DFT results

Formula	Space group	Case	Method	Remark	Result
monoclinic (P21/c) ZrO2 with Ge on 6.25% of the cation sites and Sn on 6.25% of the cation sites	-	stress-free, one quasi-random Zr28Ge2Sn2O64 cell	r²SCAN+rVV10	-	mass density ρ 5.886 g cm⁻³; effective polar phonon frequency ω_eff 341 cm-1
solid Cr(C13H16)(CO)3 (C13H16 has SMILES C1=CC(Cc2ccccc2)CCC1)	-	molecular crystal, space group P21/c, 4 formula units per primitive cell	rev-vdW-DF2	-	ρ_calc 1.502 g cm⁻³; cell edge length parallel to the unique axis 11.673 Å
NiAl (nickel monoaluminide)	Pm-3m	randomly distributed Ta_Al substitutional defects, 2.8 per 100 lattice sites, or 6% of the Al sites, begun with parallel moments	GGA-PBEsol	-	ρ_calc 6.60 g cm⁻³; volume change relative to the perfect crystal with the same number of lattice sites (uncertainty at least 0.5 percentage points) 1.8 %
Si- and Sn-codoped o-ZrO2 (Pca2₁), Si at 3.12% and Sn at 3.12% of the cation sublattice	-	stress-free, one quasi-random Zr30SiSnO64 cell	r²SCAN+rVV10	-	mass density ρ 5.986 g cm⁻³; effective polar phonon frequency ω_eff 295 cm-1
solid Y2(OtBu)2(C5H5)4	-	molecular crystal, space group P21/c, 2 formula units per primitive cell, hypothetical packing copied from the Er analogue	rev-vdW-DF2	-	ρ_calc 1.547 g cm⁻³; cell edge length parallel to the unique axis 15.664 Å; lowest Γ-point optical phonon wavenumber 17 cm-1
amorphous In-Sn oxide (In:Sn = 9:1)	-	-	r²SCAN	a learned potential made the glass; this method missed its lab check	density 6.94 g/cm³
P42/nmc-phase ZrO2 whose cation sites are 6.25% La and whose anion sites are 3.12% Cl	-	stress-free, one quasi-random Zr30La2O62Cl2 cell	r²SCAN+rVV10	the tetragonal cell is distorted, and is tetragonal only on average	mass density ρ 5.986 g cm⁻³; effective polar phonon frequency ω_eff 252 cm-1
RuAl	Pm-3m	randomly placed Al vacancies, 6.1 per 100 lattice sites, or 12% of the Al sites, begun with parallel moments	GGA-PBEsol	relaxed without spin	ρ_calc 8.08 g cm⁻³; volume change relative to the perfect crystal with the same number of lattice sites (uncertainty at least 0.5 percentage points) -2.9 %
CoSi2	Fm-3m	randomly placed Ag atoms on Co sites, 12.1 per 100 lattice sites, or 36% of the Co sites	GGA-PBEsol	-	ρ_calc 5.19 g cm⁻³; volume change relative to the perfect crystal with the same number of lattice sites (uncertainty at least 0.5 percentage points) 13.2 %